When an F atom (bonded to Mo; one of 2 alike) of intact adsorbed MoF6 on hydroxylated monoclinic HfO2(-111), with 2.3 terminal OH, 2.3 bridging OH and 2.3 H2O per nm² (coverage 0.76 per nm²) is calculated with r2SCAN ΔSCF on r2SCAN+rVV10 geometries (remark: its lab check passed, but had no case like this; a bond of the surface opens; less sure, as electrons probably drifted into a level that the hole pulls down), the F 1s BE (vs. E_vac of the adsorbate-free surface, one-point calibration to experiment) is 689.63 eV.